DFT results

RPBE//rev-vdW-DF2 gives CH3OH* → CH3* + OH* on CO/Ir(111) (CO precoverage = 7.8 nm⁻²) (simulation cell of 1.03 nm² in the surface plane) (remark: the layer rearranges into a higher form than its reference, and a lower one may exist; a lower path, on which other bonds change too, may exist) an activation energy of the reverse reaction from the separately adsorbed products of 1.87 eV, an E_a,app (from the gas-phase reactant) of 3.10 eV and a ΔΔE_TS (covered − clean, each vs. gas phase) of 0.87 eV.
r2SCAN+rVV10//rev-vdW-DF2 predicts that the decomposition of HF* to F* and H* on the (110) surface of Mo3Si, Si-terminated and precovered with 17.7 F per nm² (simulation cell of 1.35 nm² in the surface plane) (remark: the same calculation in rev-vdW-DF2 missed its lab check on clean surfaces' barriers; the surface itself rearranges; the layer rearranges into a higher form than its reference, and a lower one may exist; the barrier may be too high, as the path starts above the reactants' lowest state) has an activation energy of the reverse reaction from the separately adsorbed products of 1.80 eV.